Computed values

* triclinic Ag8O27Ru8(001) (P1): r2SCAN specific surface energy 0.83 J/m2
* triclinic NNaS25Ta4Ti9(001) (P1): r2SCAN specific surface energy 0.06 J/m2
* tetragonal BeCdTe2(102) (I-42d): r2SCAN+rVV10 specific surface energy 0.45 J/m2
* HgAsP (R3m), (11-20) surface: r2SCAN+rVV10 (remark: perhaps lowered by a distortion) specific surface energy 0.67 J/m2